A Ga atom (neighbours O at 1.83, 1.84 and 1.92 Å; nearest metal Ga at 3.22 Å; 1.9 Å from the defect) with the most spin in its sphere at an O vacancy (charge +1; the missing O was bonded to 3 Ga; nearest metals Ga at 1.9 Å, Ga at 2.2 Å, Ga at 2.2 Å, Ga at 3.3 Å and In at 3.3 Å) in amorphous In-Ga oxide (In:Ga = 1:1) was studied in LAK on r2SCAN geometries (remark: a learned potential made the glass; it may ionize in a larger cell; this form is never the stable one in HSE06), where its s-orbital spin population in the atom's PAW sphere equals 0.098 electrons, its atomic p spin population (PAW sphere) equals 0.083 electrons and its spin-up minus spin-down d occupation in the atom's PAW sphere equals 0.007 electrons.

Within r²SCAN, an O atom (neighbours Zn at 1.94 Å (which has 5 O), Zn at 1.97 Å (4 O), Zn at 2.12 Å (4 O), In at 2.14 Å (4 O); 3.42 Å from the defect) at an O vacancy holding two H (charge +1; as H2; the missing O was bonded to 2 In and 2 Zn; nearest metals In at 2.1 Å, Zn at 2.3 Å, In at 2.6 Å, Zn at 3.0 Å and Ga at 3.4 Å) in a-InGaZnO (In:Ga:Zn = 1:1:2) (remark: a learned potential made the glass; it may ionize in a larger cell; this form is never the stable one in HSE06) is found to have a s-orbital spin population in the atom's PAW sphere of 0.009 electrons and an atomic p spin population (PAW sphere) of 0.069 electrons.

An In atom (neighbours O at 2.11, 2.12, 2.14, 2.14 and 2.36 Å; nearest metal Ga at 3.03 Å; 5.39 Å from the defect) at an O vacancy holding one H (charge 0; as H on metal; the missing O was bonded to 1 In, 1 Ga and 1 Zn; nearest metals Zn at 1.7 Å, Ga at 1.9 Å, In at 2.8 Å, Ga at 3.2 Å and Zn at 3.7 Å) in low-density amorphous InGaZnO₄ (4.75 g/cm³) was studied in r²SCAN (remark: a learned potential made the glass; it may ionize in a larger cell; this form is never the stable one in HSE06), where its s-orbital spin population in the atom's PAW sphere equals 0.013 electrons, its atomic p spin population (PAW sphere) equals 0.005 electrons and its spin-up minus spin-down d occupation in the atom's PAW sphere equals 0.001 electrons.

Within LAK on r2SCAN geometries, an H atom (neighbours Zn at 1.62 Å (which has 4 O), Zn at 1.69 Å (3 O); nearest O at 2.20 and 2.65 Å) at interstitial H (charge 0; as H on metal; nearest metals Zn at 1.6 Å, Zn at 1.7 Å, Ga at 2.6 Å, Zn at 2.7 Å and Zn at 2.9 Å) in a-GaZnO (Ga:Zn = 1:2) (remark: a learned potential made the glass; the structure isn't a minimum in HSE06; this form is never the stable one in HSE06) is found to have a s-orbital spin population in the atom's PAW sphere of 0.071 electrons.

A Ga atom (neighbours O at 1.83, 1.93, 1.98, 2.13 and 2.16 Å; nearest metal Ga at 2.99 Å; 3.9 Å from the defect) at an O vacancy (charge +1; the missing O was bonded to 2 Ga and 2 Zn; nearest metals Ga at 1.8 Å, Ga at 1.8 Å, Zn at 2.3 Å, Zn at 2.4 Å and Zn at 3.5 Å) in a-GaZnO (Ga:Zn = 1:1) was studied in LAK on r2SCAN geometries (remark: a learned potential made the glass; this form is never the stable one in HSE06), where its s-orbital spin population in the atom's PAW sphere equals 0.006 electrons, its atomic p spin population (PAW sphere) equals 0.004 electrons and its spin-up minus spin-down d occupation in the atom's PAW sphere equals 0.000 electrons.

A Zn atom (neighbours O at 2.03, 2.04, 2.11, 2.20 and 2.35 Å; H at 1.77 Å; nearest metal Zn at 2.84 Å; 1.77 Å from the defect) at an O vacancy holding one H (charge 0; as H on metal; the missing O was bonded to 1 In, 2 Ga and 1 Zn; nearest metals In at 1.8 Å, Ga at 2.0 Å, Zn at 2.2 Å, Ga at 2.5 Å and Ga at 3.5 Å) in a-InGaZnO (In:Ga:Zn = 3:2:1) was studied in r²SCAN (remark: a learned potential made the glass; it may ionize in a larger cell; this form is never the stable one in HSE06), where its s-orbital spin population in the atom's PAW sphere equals 0.019 electrons, its atomic p spin population (PAW sphere) equals 0.024 electrons and its spin-up minus spin-down d occupation in the atom's PAW sphere equals 0.018 electrons.

An In atom (neighbours O at 2.04, 2.11, 2.14, 2.19 and 2.19 Å; nearest metal In at 3.11 Å; 2.82 Å from the defect) at interstitial H (charge 0; as H on metal; nearest metals Zn at 1.7 Å, In at 2.2 Å, In at 2.8 Å, In at 3.0 Å and Ga at 3.2 Å) in a-InGaZnO (In:Ga:Zn = 10:1:1) was studied in LAK on r2SCAN geometries (remark: a learned potential made the glass; the structure isn't a minimum in HSE06; this form is never the stable one in HSE06), where its s-orbital spin population in the atom's PAW sphere equals -0.002 electrons, its atomic p spin population (PAW sphere) equals -0.003 electrons and its spin-up minus spin-down d occupation in the atom's PAW sphere equals 0.000 electrons.

Within r²SCAN, an In atom (neighbours O at 2.08, 2.15, 2.16, 2.18 and 2.19 Å; nearest metal Zn at 3.16 Å; 5.02 Å from the defect) at an O vacancy (charge +1; the missing O was bonded to 2 In, 1 Ga and 1 Zn; nearest metals In at 2.1 Å, Zn at 2.3 Å, In at 2.6 Å, In at 3.2 Å and Ga at 3.2 Å) in a-InGaZnO (In:Ga:Zn = 5:1:3) (remark: a learned potential made the glass; it may ionize in a larger cell; this form is never the stable one in HSE06) is found to have a s-orbital spin population in the atom's PAW sphere of 0.005 electrons, an atomic p spin population (PAW sphere) of 0.000 electrons and a spin-up minus spin-down d occupation in the atom's PAW sphere of 0.000 electrons.

An O atom (neighbours Ga at 1.83 Å (which has 4 O), Ga at 1.86 Å (3 O), Zn at 1.99 Å (4 O); 3.2 Å from the defect) at an O vacancy holding one H (charge 0; as H on metal; the missing O was bonded to 3 Ga; nearest metals Ga at 1.8 Å, Ga at 1.8 Å, Ga at 2.0 Å, Ga at 3.5 Å and Zn at 3.5 Å) in a-InGaZnO (In:Ga:Zn = 1:3:2) was studied in LAK on r2SCAN geometries (remark: a learned potential made the glass; it may ionize in a larger cell; this form is never the stable one in HSE06), where its s-orbital spin population in the atom's PAW sphere equals 0.008 electrons and its atomic p spin population (PAW sphere) equals 0.042 electrons.

A Zn atom (neighbours O at 1.90, 1.93, 1.98 and 2.02 Å; nearest metal Zn at 2.73 Å; 4.25 Å from the defect) at an O vacancy (charge +1; the missing O was bonded to 1 Ga and 3 Zn; nearest metals Ga at 1.7 Å, Zn at 1.8 Å, Zn at 2.8 Å, Zn at 2.8 Å and Zn at 3.1 Å) in amorphous Ga-Zn oxide (Ga:Zn = 1:5) was studied in HSE06 on r2SCAN geometries (remark: a learned potential made the glass; this form is never the stable one in HSE06), where its s-orbital spin population in the atom's PAW sphere equals 0.004 electrons, its atomic p spin population (PAW sphere) equals 0.004 electrons and its spin-up minus spin-down d occupation in the atom's PAW sphere equals 0.001 electrons.

Within LAK on r2SCAN geometries, an In atom (neighbours O at 2.06, 2.10, 2.15, 2.18 and 2.21 Å; nearest metal Zn at 3.07 Å; 4.63 Å from the defect) at an O vacancy holding one H (charge 0; as H on metal; the missing O was bonded to 2 In and 2 Zn; nearest metals Zn at 1.9 Å, In at 2.0 Å, Zn at 2.0 Å, In at 2.5 Å and In at 3.5 Å) in a-InGaZnO (In:Ga:Zn = 2:1:3) (remark: a learned potential made the glass; it may ionize in a larger cell; this form is never the stable one in HSE06) is found to have a s-orbital spin population in the atom's PAW sphere of 0.003 electrons, an atomic p spin population (PAW sphere) of -0.001 electrons and a spin-up minus spin-down d occupation in the atom's PAW sphere of 0.000 electrons.

Within r²SCAN, an O atom (neighbours Ga at 1.81 Å (which has 3 O), Ga at 1.93 Å (5 O), Zn at 2.07 Å (5 O), Ga at 2.28 Å (5 O); 3.01 Å from the defect) at an O vacancy (charge +1; the missing O was bonded to 2 Ga and 1 Zn; nearest metals Ga at 1.8 Å, Ga at 1.9 Å, Zn at 2.2 Å, Zn at 3.6 Å and Zn at 3.7 Å) in a-InGaZnO (In:Ga:Zn = 1:4:1) (remark: a learned potential made the glass; this form is never the stable one in HSE06) is found to have a s-orbital spin population in the atom's PAW sphere of 0.003 electrons and an atomic p spin population (PAW sphere) of 0.049 electrons.